m-hafnium dioxide, defect pair of Mg on the Hf site and an O monovacancy, global-minimum configuration found for each charge state
functional: HSE
remark: not checked against measurements
ΔEf (q = 0) at a hydrostatic volume change ΔV/V0 = -1.5%: -32 meV
ΔEf (q = 0) at a hydrostatic volume change ΔV/V0 = +1.5%: 29 meV
strain-induced shift in formation energy under -2% in-plane biaxial strain on (001), charge state q = 0: -80 meV
strain-induced shift in formation energy under +2% in-plane biaxial strain on (001), charge state q = 0: -19 meV
strain-induced shift in formation energy for charge state q = 0, uniaxial stress along [100], ε = -1%: 10 meV
strain-induced shift in formation energy for charge state q = 0, uniaxial stress along [100], ε = +1%: -14 meV

alpha-aluminium oxide, Ta on the Al site, global-minimum configuration found for each charge state
functional: HSE
remark: the supercell may bias an open shell's anisotropy; not checked against measurements
ΔEf (q = 0) at a hydrostatic volume change ΔV/V0 = -1.5%: 262 meV
ΔEf (q = 0) at a hydrostatic volume change ΔV/V0 = +1.5%: -254 meV
strain-induced shift in formation energy under -2% in-plane biaxial strain on (001), charge state q = 0: 568 meV
strain-induced shift in formation energy under +2% in-plane biaxial strain on (001), charge state q = 0: -555 meV
ΔE_form (-1% strain, uniaxial stress ∥ [100], q = 0, most stable orientation): 93 meV
ΔE_form (+1% strain, uniaxial stress ∥ [100], q = 0, most stable orientation): -114 meV

diamond (carbon), defect pair of a substitutional As dopant and a substitutional N dopant, global-minimum configuration found for each charge state
functional: HSE
remark: the pair may not be bound
formation energy relative to the unstrained crystal at -1.5% hydrostatic volume strain, charge +2, Fermi energy at the valence band edge: 474 meV
formation energy relative to the unstrained crystal at +1.5% hydrostatic volume strain, charge +2, Fermi energy at the valence band edge: -461 meV
change in defect formation energy at -2% biaxial strain in the (001) plane, most favorable orientation, charge state +2, Fermi level at the VBM: 1405 meV
change in defect formation energy at +2% biaxial strain in the (001) plane, most favorable orientation, charge state +2, Fermi level at the VBM: -571 meV
formation enthalpy change of the defect in charge state +2 with uniaxial loading along [110] to -1% strain, preferred orientation, Fermi energy at the valence-band edge: 366 meV
formation enthalpy change of the defect in charge state +2 with uniaxial loading along [110] to +1% strain, preferred orientation, Fermi energy at the valence-band edge: -155 meV

IGZO (InGaZnO₄) [No. 10], defect pair of Li on the Zn site and an interstitial H atom, chemically ordered cations, lowest-energy relaxed structure in each charge state
functional: HSE
remark: not checked against measurements
ΔEf (q = 0) at a hydrostatic volume change ΔV/V0 = -1.5%: -5 meV
ΔEf (q = 0) at a hydrostatic volume change ΔV/V0 = +1.5%: -4 meV
strain-induced shift in formation energy under -2% in-plane biaxial strain on (001), charge state q = 0: -76 meV
strain-induced shift in formation energy under +2% in-plane biaxial strain on (001), charge state q = 0: 42 meV
strain-induced shift in formation energy for charge state q = 0, uniaxial stress along [100], ε = -1%: -4 meV
strain-induced shift in formation energy for charge state q = 0, uniaxial stress along [100], ε = +1%: 1 meV

zinc-blende Si₀.₅Ge₀.₅ [No. 216], Hf on the Si site, ordered alloy, ground-state structure in each charge state
functional: HSE
remark: not checked against measurements
ΔEf (q = 0) at a hydrostatic volume change ΔV/V0 = -1.5%: 127 meV
ΔEf (q = 0) at a hydrostatic volume change ΔV/V0 = +1.5%: -123 meV
strain-induced shift in formation energy under -2% in-plane biaxial strain on (001), charge state q = 0: 190 meV
strain-induced shift in formation energy under +2% in-plane biaxial strain on (001), charge state q = 0: -232 meV
strain-induced shift in formation energy for charge state q = 0, uniaxial stress along [110], ε = -1%: 46 meV
strain-induced shift in formation energy for charge state q = 0, uniaxial stress along [110], ε = +1%: -57 meV

B2 ruthenium aluminide [No. 221], In on the Al site
functional: GGA-PBEsol
remark: not checked against measurements
formation energy change ΔE_form for a -1.5% hydrostatic change in cell volume: 138 meV
formation energy change ΔE_form for a +1.5% hydrostatic change in cell volume: -132 meV
E_f(ε) − E_f(0) for biaxial strain ε = -2% in the (001) plane: 197 meV
E_f(ε) − E_f(0) for biaxial strain ε = +2% in the (001) plane: -180 meV
strain-induced shift in formation energy, uniaxial stress along [100], ε = -1%: 32 meV
strain-induced shift in formation energy, uniaxial stress along [100], ε = +1%: -32 meV

β-silicon nitride [No. 176], Au on the Si site, global-minimum configuration found for each charge state
functional: HSE
remark: the supercell may bias an open shell's anisotropy; not checked against measurements
formation energy relative to the unstrained crystal at -1.5% hydrostatic volume strain, charge -2, Fermi energy at the valence band edge: 347 meV
formation energy relative to the unstrained crystal at +1.5% hydrostatic volume strain, charge -2, Fermi energy at the valence band edge: -356 meV
formation energy at -2% (001) biaxial strain relative to the unstrained crystal, charge state -2, Fermi level at the valence band maximum: 588 meV
formation energy at +2% (001) biaxial strain relative to the unstrained crystal, charge state -2, Fermi level at the valence band maximum: -723 meV
formation enthalpy change of the defect in charge state -2 with uniaxial loading along [100] to -1% strain, preferred orientation, Fermi energy at the valence-band edge: -20 meV
formation enthalpy change of the defect in charge state -2 with uniaxial loading along [100] to +1% strain, preferred orientation, Fermi energy at the valence-band edge: -192 meV

3C-silicon carbide, Si interstitial, global-minimum configuration found for each charge state
functional: HSE
remark: not checked against measurements
formation energy relative to the unstrained crystal at -1.5% hydrostatic volume strain, charge +3, Fermi energy at the valence band edge: 194 meV
formation energy relative to the unstrained crystal at +1.5% hydrostatic volume strain, charge +3, Fermi energy at the valence band edge: -187 meV
change in defect formation energy at -2% biaxial strain in the (001) plane, most favorable orientation, charge state +3, Fermi level at the VBM: 537 meV
change in defect formation energy at +2% biaxial strain in the (001) plane, most favorable orientation, charge state +3, Fermi level at the VBM: 4 meV
formation enthalpy change of the defect in charge state +3 with uniaxial loading along [110] to -1% strain, preferred orientation, Fermi energy at the valence-band edge: 283 meV
formation enthalpy change of the defect in charge state +3 with uniaxial loading along [110] to +1% strain, preferred orientation, Fermi energy at the valence-band edge: 15 meV

silicon-I, interstitial Y atom, global-minimum configuration found for each charge state
functional: HSE
remark: the spin is unsure
ΔEf (q = 0) at a hydrostatic volume change ΔV/V0 = -1.5%: 188 meV
ΔEf (q = 0) at a hydrostatic volume change ΔV/V0 = +1.5%: -182 meV
E_f(ε) − E_f(0) for charge state q = 0, biaxial strain ε = -2% in the (001) plane, most favorable orientation: 320 meV
ΔE_form (-1% strain, uniaxial stress ∥ [110], q = 0, most stable orientation): 64 meV
ΔE_form (+1% strain, uniaxial stress ∥ [110], q = 0, most stable orientation): -81 meV

monoclinic gallia, Rh on the Ga site, global-minimum configuration found for each charge state
functional: HSE
remark: the supercell may bias an open shell's anisotropy; not checked against measurements
formation energy relative to the unstrained crystal at -1.5% hydrostatic volume strain, charge +2, Fermi energy at the valence band edge: 34 meV
formation energy relative to the unstrained crystal at +1.5% hydrostatic volume strain, charge +2, Fermi energy at the valence band edge: -35 meV
formation energy at -2% (001) biaxial strain relative to the unstrained crystal, charge state +2, Fermi level at the valence band maximum: 31 meV
formation energy at +2% (001) biaxial strain relative to the unstrained crystal, charge state +2, Fermi level at the valence band maximum: 134 meV
change in defect formation energy at -1% strain under uniaxial stress along [100], charge state +2, Fermi level at the VBM: -17 meV
change in defect formation energy at +1% strain under uniaxial stress along [100], charge state +2, Fermi level at the VBM: 18 meV

wurtzite gallium(III) nitride, defect pair of Ge on the Ga site and O on the N site, global-minimum configuration found for each charge state
functional: HSE
remark: the pair may not be bound; not checked against measurements
formation energy relative to the unstrained crystal at -1.5% hydrostatic volume strain, charge +2, Fermi energy at the valence band edge: 21 meV
formation energy relative to the unstrained crystal at +1.5% hydrostatic volume strain, charge +2, Fermi energy at the valence band edge: -22 meV
formation energy at -2% (001) biaxial strain relative to the unstrained crystal, charge state +2, Fermi level at the valence band maximum: 178 meV
formation energy at +2% (001) biaxial strain relative to the unstrained crystal, charge state +2, Fermi level at the valence band maximum: 93 meV
formation enthalpy change of the defect in charge state +2 with uniaxial loading along [100] to -1% strain, preferred orientation, Fermi energy at the valence-band edge: 104 meV
formation enthalpy change of the defect in charge state +2 with uniaxial loading along [100] to +1% strain, preferred orientation, Fermi energy at the valence-band edge: 42 meV

zinc-blende aluminum arsenide, aluminum–arsenic divacancy, global-minimum configuration found for each charge state
functional: HSE
remark: not checked against measurements
formation energy relative to the unstrained crystal at -1.5% hydrostatic volume strain, charge -2, Fermi energy at the valence band edge: -214 meV
formation energy relative to the unstrained crystal at +1.5% hydrostatic volume strain, charge -2, Fermi energy at the valence band edge: 176 meV
change in defect formation energy at +2% biaxial strain in the (001) plane, most favorable orientation, charge state -2, Fermi level at the VBM: -66 meV
formation enthalpy change of the defect in charge state -2 with uniaxial loading along [110] to +1% strain, preferred orientation, Fermi energy at the valence-band edge: -22 meV

α-quartz SiO2 [P3221], Tc on Si's site, in its lowest form at each charge
functional: HSE
remark: the supercell may bias an open shell's anisotropy; not checked against measurements
formation energy relative to the unstrained crystal at -1.5% hydrostatic volume strain, charge -1, Fermi energy at the valence band edge: 100 meV
formation energy relative to the unstrained crystal at +1.5% hydrostatic volume strain, charge -1, Fermi energy at the valence band edge: -99 meV
formation energy at -2% (001) biaxial strain relative to the unstrained crystal, charge state -1, Fermi level at the valence band maximum: 215 meV
formation energy at +2% (001) biaxial strain relative to the unstrained crystal, charge state -1, Fermi level at the valence band maximum: -207 meV
formation enthalpy change of the defect in charge state -1 with uniaxial loading along [100] to -1% strain, preferred orientation, Fermi energy at the valence-band edge: 15 meV
formation enthalpy change of the defect in charge state -1 with uniaxial loading along [100] to +1% strain, preferred orientation, Fermi energy at the valence-band edge: -86 meV

bixbyite indium sesquioxide [No. 206], Pt on the In site, global-minimum configuration found for each charge state
functional: HSE
remark: not checked against measurements
formation energy relative to the unstrained crystal at -1.5% hydrostatic volume strain, charge +1, Fermi energy at the valence band edge: -92 meV
formation energy relative to the unstrained crystal at +1.5% hydrostatic volume strain, charge +1, Fermi energy at the valence band edge: 89 meV
change in defect formation energy at -2% biaxial strain in the (001) plane, most favorable orientation, charge state +1, Fermi level at the VBM: -88 meV
change in defect formation energy at +2% biaxial strain in the (001) plane, most favorable orientation, charge state +1, Fermi level at the VBM: 155 meV
formation enthalpy change of the defect in charge state +1 with uniaxial loading along [110] to -1% strain, preferred orientation, Fermi energy at the valence-band edge: -17 meV
formation enthalpy change of the defect in charge state +1 with uniaxial loading along [110] to +1% strain, preferred orientation, Fermi energy at the valence-band edge: 20 meV

monoclinic ZrO2 [P21/c], F on O's site next to N on O's site, in its lowest form at each charge
functional: HSE
remark: not checked against measurements
ΔEf (q = 0) at a hydrostatic volume change ΔV/V0 = -1.5%: 39 meV
ΔEf (q = 0) at a hydrostatic volume change ΔV/V0 = +1.5%: -32 meV
strain-induced shift in formation energy under -2% in-plane biaxial strain on (001), charge state q = 0: 80 meV
strain-induced shift in formation energy under +2% in-plane biaxial strain on (001), charge state q = 0: -73 meV
strain-induced shift in formation energy for charge state q = 0, uniaxial stress along [100], ε = -1%: 24 meV
strain-induced shift in formation energy for charge state q = 0, uniaxial stress along [100], ε = +1%: -24 meV

wurtzite aluminum nitride [No. 186], defect pair of B on the Al site and Ge on the Al site, global-minimum configuration found for each charge state
functional: HSE
remark: not checked against measurements
formation energy relative to the unstrained crystal at -1.5% hydrostatic volume strain, charge +1, Fermi energy at the valence band edge: -195 meV
formation energy relative to the unstrained crystal at +1.5% hydrostatic volume strain, charge +1, Fermi energy at the valence band edge: 190 meV
formation energy at -2% (001) biaxial strain relative to the unstrained crystal, charge state +1, Fermi level at the valence band maximum: -595 meV
formation energy at +2% (001) biaxial strain relative to the unstrained crystal, charge state +1, Fermi level at the valence band maximum: 571 meV
formation enthalpy change of the defect in charge state +1 with uniaxial loading along [100] to -1% strain, preferred orientation, Fermi energy at the valence-band edge: -116 meV
formation enthalpy change of the defect in charge state +1 with uniaxial loading along [100] to +1% strain, preferred orientation, Fermi energy at the valence-band edge: 101 meV

fcc copper, substitutional Ga dopant
functional: GGA-PBEsol
remark: this method missed its lab check
formation energy change ΔE_form for a -1.5% hydrostatic change in cell volume: 46 meV
formation energy change ΔE_form for a +1.5% hydrostatic change in cell volume: -44 meV
E_f(ε) − E_f(0) for biaxial strain ε = -2% in the (111) plane: 68 meV
E_f(ε) − E_f(0) for biaxial strain ε = +2% in the (111) plane: -87 meV
strain-induced shift in formation energy, uniaxial stress along [100], ε = -1%: 2 meV
strain-induced shift in formation energy, uniaxial stress along [100], ε = +1%: -8 meV

rock-salt zirconium mononitride [No. 225], Ge on the Zr site
functional: GGA-PBEsol
remark: not checked against measurements
formation energy change ΔE_form for a -1.5% hydrostatic change in cell volume: 25 meV
formation energy change ΔE_form for a +1.5% hydrostatic change in cell volume: -34 meV
E_f(ε) − E_f(0) for biaxial strain ε = -2% in the (001) plane: 19 meV
E_f(ε) − E_f(0) for biaxial strain ε = +2% in the (001) plane: -97 meV
strain-induced shift in formation energy, uniaxial stress along [100], ε = -1%: 9 meV
strain-induced shift in formation energy, uniaxial stress along [100], ε = +1%: -17 meV

zinc-blende gallium(III) arsenide [No. 216], defect pair of As on the Ga site and a Ga monovacancy, global-minimum configuration found for each charge state
functional: HSE
formation energy relative to the unstrained crystal at -1.5% hydrostatic volume strain, charge -2, Fermi energy at the valence band edge: -79 meV
change in defect formation energy at -2% biaxial strain in the (001) plane, most favorable orientation, charge state -2, Fermi level at the VBM: -323 meV
formation enthalpy change of the defect in charge state -2 with uniaxial loading along [110] to -1% strain, preferred orientation, Fermi energy at the valence-band edge: -160 meV
formation enthalpy change of the defect in charge state -2 with uniaxial loading along [110] to +1% strain, preferred orientation, Fermi energy at the valence-band edge: -59 meV

rock-salt TiN [Fm-3m], Fe on Ti's site
functional: GGA-PBEsol
remark: not checked against measurements
formation energy change ΔE_form for a -1.5% hydrostatic change in cell volume: -18 meV
formation energy change ΔE_form for a +1.5% hydrostatic change in cell volume: 15 meV
E_f(ε) − E_f(0) for biaxial strain ε = -2% in the (001) plane: -62 meV
E_f(ε) − E_f(0) for biaxial strain ε = +2% in the (001) plane: 11 meV
strain-induced shift in formation energy, uniaxial stress along [100], ε = -1%: -10 meV
strain-induced shift in formation energy, uniaxial stress along [100], ε = +1%: 4 meV

B20 cobalt monosilicide, Zr on the Co site
functional: GGA-PBEsol
remark: not checked against measurements
formation energy change ΔE_form for a -1.5% hydrostatic change in cell volume: 383 meV
formation energy change ΔE_form for a +1.5% hydrostatic change in cell volume: -371 meV
E_f(ε) − E_f(0) for biaxial strain ε = -2% in the (001) plane: 635 meV
E_f(ε) − E_f(0) for biaxial strain ε = +2% in the (001) plane: -586 meV
strain-induced shift in formation energy, uniaxial stress along [100], ε = -1%: 111 meV
strain-induced shift in formation energy, uniaxial stress along [100], ε = +1%: -108 meV

α-aluminum, substitutional Ru dopant
functional: GGA-PBEsol
remark: this method missed its lab check
formation energy change ΔE_form for a -1.5% hydrostatic change in cell volume: -78 meV
formation energy change ΔE_form for a +1.5% hydrostatic change in cell volume: 79 meV
E_f(ε) − E_f(0) for biaxial strain ε = -2% in the (111) plane: -103 meV
E_f(ε) − E_f(0) for biaxial strain ε = +2% in the (111) plane: 115 meV
strain-induced shift in formation energy, uniaxial stress along [100], ε = -1%: -12 meV
strain-induced shift in formation energy, uniaxial stress along [100], ε = +1%: 22 meV

rock-salt titanium monocarbide, Cl on the C site
functional: GGA-PBEsol
remark: not checked against measurements
formation energy change ΔE_form for a -1.5% hydrostatic change in cell volume: 248 meV
formation energy change ΔE_form for a +1.5% hydrostatic change in cell volume: -243 meV
E_f(ε) − E_f(0) for biaxial strain ε = -2% in the (001) plane: 554 meV
E_f(ε) − E_f(0) for biaxial strain ε = +2% in the (001) plane: -463 meV
strain-induced shift in formation energy, uniaxial stress along [100], ε = -1%: 111 meV
strain-induced shift in formation energy, uniaxial stress along [100], ε = +1%: -98 meV

cubic yttrium(III) oxide [No. 206], defect pair of Al on the Y site and an interstitial H atom, global-minimum configuration found for each charge state
functional: HSE
remark: the pair may not be bound; not checked against measurements
formation energy relative to the unstrained crystal at -1.5% hydrostatic volume strain, charge -1, Fermi energy at the valence band edge: -168 meV
formation energy relative to the unstrained crystal at +1.5% hydrostatic volume strain, charge -1, Fermi energy at the valence band edge: 158 meV
change in defect formation energy at -2% biaxial strain in the (001) plane, most favorable orientation, charge state -1, Fermi level at the VBM: -276 meV
change in defect formation energy at +2% biaxial strain in the (001) plane, most favorable orientation, charge state -1, Fermi level at the VBM: 125 meV
formation enthalpy change of the defect in charge state -1 with uniaxial loading along [110] to -1% strain, preferred orientation, Fermi energy at the valence-band edge: -85 meV
formation enthalpy change of the defect in charge state -1 with uniaxial loading along [110] to +1% strain, preferred orientation, Fermi energy at the valence-band edge: 13 meV